Computed values

CaV3O8 (P21/m) | r2SCAN+U | ΔE_f: -2.58 eV/atom
LaSc3Te6 (C2, monoclinic) | HSE | ΔE_f: -1.47 eV/atom
Mg2O3Sr (P-3m1, trigonal) | r²SCAN | ΔE_f: -2.79 eV/atom
Co3CsO6 (C2/m, monoclinic) | r²SCAN | ΔE_f: -1.38 eV/atom
stannite Cu2MgSe4Sn | r²SCAN | ΔE_f: -0.62 eV/atom
Hf3O12Sn4Ti (Pm, monoclinic) | HSE | ΔE_f: -2.48 eV/atom
Bi2CaTe4 (R-3m, rhombohedral) | vdW-DF-cx | ΔE_f: -0.62 eV/atom
leucophane (BeCaFNaO6Si2) | r²SCAN | ΔE_f: -3.15 eV/atom
Br3SbZn3 (Pm, monoclinic) | rev-vdW-DF2 | ΔE_f: -0.53 eV/atom
Cu2GeHgS2Se2 (C2, monoclinic) | HSE | ΔE_f: -0.38 eV/atom
matlockite-type ClFSr (P4/nmm, tetragonal) | r²SCAN | ΔE_f: -3.61 eV/atom
La2PtAl6Ge4 (R-3m) | r²SCAN | ΔE_f: -0.69 eV/atom
Y3GaS6 (Cmc21) | r2SCAN+rVV10 | ΔE_f: -2.03 eV/atom
Ga11Y3 (Immm, orthorhombic) | r²SCAN | ΔE_f: -0.46 eV/atom
CaGdO2 (R-3m, rhombohedral) | r²SCAN | ΔE_f: -3.05 eV/atom
Ag7SeTe3 (Cm, monoclinic) | r2SCAN+rVV10 | ΔE_f: -0.04 eV/atom